First-principles data

a-InGaZnO4 (low density, 4.75 g/cc), O atom (bonded to 3 In at 2.07 to 2.14 Å), melt-quench model no. 2, without defects
functional: HSE06 on r2SCAN geometries
remark: such values missed their lab check; a learned potential made the glass; the sign means little, as η is near 1
¹⁷O quadrupolar coupling constant C_Q: 4.01 MHz